MEAM (force field) predicts that Pt7Ni in P2/m has an incompressibility of 276 GPa.
vdW-DF-cx gives rhombohedral ordered PbS0.5Se0.5 in R-3m an incompressibility of 54 GPa.
SevenNet-l3i5 (machine-learned potential) gives monoclinic Hf1 Mo4 N5 in C2/m an incompressibility of 228 GPa.
rev-vdW-DF2 predicts that TiZrC2 in P4/mmm has an incompressibility of 235 GPa.
MACE-MPA-0 (machine-learned potential) predicts that FeZnTe2 in R3m (remark: not the ground state) has an incompressibility of 44 GPa.
PBE+U predicts that cubic O8 Sn1 Zn6 in Fm-3m has an incompressibility of 136 GPa.
SevenNet-0+D3(BJ) (machine-learned potential) gives trigonal Al1 N3 Sc1 Y1 in P3m1 an incompressibility of 219 GPa.
MACE-MPA-0 (machine-learned potential) predicts that cubic As1 Se1 in Fm-3m has an incompressibility of 69 GPa.
PBE+D3(BJ) gives cubic ordered GaSb0.25As0.75 in P-43m an incompressibility of 61 GPa.
GFN1-xTB (tight binding) predicts that Ag3CuI4 in R-3m has an incompressibility of 62 GPa.
EAM (force field) predicts that TiCuAl2 in P4/mmm (remark: doubtful: it relaxed to a cell whose proportions differ from the given one's by over 8%) has an incompressibility of 78 GPa.
GFN1-xTB (tight binding) predicts that trigonal Si5 Sn1 in P3m1 (keeping the GeSi5 lattice) has an incompressibility of 100 GPa.
SevenNet-0 (machine-learned potential) predicts that Na2LiSbO4 in P-6m2 has an incompressibility of 54 GPa.
PET-OMat-S (machine-learned potential) predicts that rhombohedral Ge1 Mn1 O3 in R3c (remark: not the ground state) has an incompressibility of 166 GPa.
SevenNet-l3i5 (machine-learned potential) gives Te1 Zn1 an incompressibility of 45 GPa. In the lab, Te1 Zn1 (F-43m) shows a bulk modulus of 50.9 GPa.
GFN1-xTB (tight binding) gives monoclinic Ge6 Si5 Sn1 in C2 an incompressibility of 76 GPa.